First-principles data

monoclinic HfO2(001) hydroxylated to 7.6 bridging OH/nm², reaction O-H* + O-Ta(NMe2)4* → (O)2Ta(NMe2)3* + HNMe2 (later ligand exchange; following O-H* + Ta(NMe2)5 → O-Ta(NMe2)4* + HNMe2; the grafted Ta is bonded to two O and one OH of the surface), simulation cell of area 1.06 nm² by r²SCAN+rVV10 (remark: charges from the smooth valence density) => Bader charge on the reacting Hf atom in the transition state 2.63 e, Bader charge on the reacting Ta atom in the transition state 2.77 e, Bader charge on the reacting N atom in the transition state -1.26 e
indium zinc oxide (amorphous, 1 In per 3 Zn), Zn atom (bonded to 4 O; to 5 O without the defect; 2.26 Å from the defect) at an O vacancy with one H 2.1 Å away (charge -1; as H on metal; the missing O was bonded to 2 In and 2 Zn; the metals nearest to the vacant site are Zn at 1.7 Å, In at 2.0 Å, Zn at 2.3 Å, In at 2.6 Å and Zn at 2.6 Å) by LAK on r²SCAN geometries (remark: such values missed their lab check; a learned potential made the glass; it may ionize in a larger cell; metals trap two of the electrons, and in HSE06 such forms are almost never as stable as charge +1) => ⁶⁷Zn NMR quadrupolar coupling parameter C_Q -12.9 MHz
wurtzite GaN (P63mc, #186), complex of a Si-for-Ga substitution and a Mn-for-Ga substitution, energetically preferred configuration in each charge state by DD-r²SCAN (remark: not checked against measurements) => relaxation volume of the defect with charge +1, electron chemical potential at the VBM -3.4 Å3, relaxation volume for q = +1, EF at the CBM 2.7 Å3, linear strain dependence of the formation energy under in-plane biaxial tension on (001), defect charge +1, Fermi level pinned at the valence band edge 10 meV/%, minimum ∂E_form/∂ε over orientations, uniaxial tension along [100] with lateral relaxation, charge state +1, Fermi level at Ev -21 meV/%, strain coefficient of the formation energy (tension positive) for uniaxial loading along [100] with free lateral relaxation, most positive over orientations, charge +1, Fermi level at EV 15 meV/%
amorphous In-Ga-Zn oxide (In:Ga:Zn = 3:2:1), O atom (bonded to 2 In and 1 Zn; to 3 In and 1 Zn without the defect; 2.21 Å from the defect) at interstitial H (charge -1; as H on metal; nearest metals In at 1.8 Å, In at 2.2 Å, Zn at 2.8 Å, In at 3.2 Å and Ga at 3.4 Å) by r2SCAN (remark: such values missed their lab check; a learned potential made the glass; usually not the lowest form at this charge) => ¹⁷O quadrupole coupling constant (C_Q) 5.36 MHz, ηQ 0.49
antipolar orthorhombic (Pbca) Hf0.5Zr0.5O2 with Ge on 6.25% of the cation sites and Ti on 6.25% of the cation sites, stress-free, one quasi-random Hf14Zr14Ge2Ti2O64 cell by LDA (remark: not checked against measurements) => total energy relative to the ferroelectric orthorhombic phase (Pca21) 10.8 meV per formula unit
the reaction Si2H6* + F* → SiH3SiH2* + HF* on Ru/Si-terminated CsCl-type RuSi(110) precovered with 12.3 F per nm², 0.97 nm² cell by harmonic transition-state theory on RPBE//rev-vdW-DF2 (remark: the surface itself rearranges; the layer rearranges into a lower form than its reference; an adsorbed state may be short-lived; it may split as it lands; the layer has a lower arrangement that the search missed; may include a further rebuilding of the surface; only an estimate, as no saddle converged) => log10(kf/s⁻¹) at 200 °C, per site at unit coverages -10.7, log10(kf/s⁻¹) at 300 °C, per site at unit coverages -7.1, log10(kf/s⁻¹) at 400 °C, per site at unit coverages -4.5
CH3CH2OH on Cl-precovered Mo(110) (8.9 Cl/nm²), A = 1.12 nm² by r²SCAN+rVV10//rev-vdW-DF2 (remark: the same calculation in rev-vdW-DF2 missed its lab check on clean surfaces) => ΔE_ads (negative for stable adsorption) -0.31 eV
aqueous [Cu(H2PO4)3(H2O)2]⁻, square pyramidal, doublet, ligand bound by 3 phosphoryl O, protonated at phosphoryl O ×6; ligand, in any protonation state: phosphate by ωB97M-V/SMD//B3LYP-D4 with 12 explicit outer waters (remark: a species may have a lower form) => net IAO charge on the outer-sphere waters 0.07 e
In2O3 (cubic, Ia-3) with a substitutional P content of 9.5×10²⁰/cm³ (3.12% of In lattice sites), r2SCAN cell dimensions of the dopant-free crystal, periodic neutral dopants on 6-coordinate sites with O ligands, local point group 2, spin-orbit effects excluded by HSE06 on r²SCAN geometries (remark: not checked against measurements) => change in VBM energy due to doping, with the host atom cores as reference -0.072 eV, retained spectral weight at the valence band maximum (VBM) 79 %, phosphorus character of the valence band edge 0.0 %, CBM shift upon doping, with host-core alignment -0.326 eV, CBM spectral weight 91 %, P contribution to the conduction band minimum 0.7 %
V_O near the a-HfO2/1L-WSe2 interface, at a depth of 2.0 Å in amorphous HfO2 from interface 1, 3-fold coordinated by Hf by r²SCAN+rVV10 (remark: one site in one model; shallow levels aren't counted; the defect moves or rebonds away from this site; includes a wider rearrangement of the stack; a lower structure may be missing) => thermodynamically stable charge state over the entire 1L-WSe2 band gap 2 e
cation-codoped polar orthorhombic HfO2 containing La (6.25% of cation sites) and Ta (6.25% of cation sites), in-plane lattice fixed to the polar phase's (001) plane at +2% biaxial strain, most stable orientation of this phase, one Hf28La2Ta2O64 special quasirandom structure by PBEsol (remark: not checked against measurements) => shortest pseudocubic lattice parameter 4.995 angstrom, middle pseudocubic lattice parameter 5.158 angstrom, largest pseudocubic lattice parameter 5.356 angstrom
clean InAs(110), band of the antisymmetric C-H stretch of CH3 bonded to Si (6 modes per cell) at the reacting site after the step SiMe3(NMe2) → SiMe3* + NMe2*, simulation cell of 1.6 nm² by r²SCAN+rVV10 (remark: not checked against measurements; the product may have lower forms) => integrated IR absorption intensity per cell, polarised along the surface normal 14 km/mol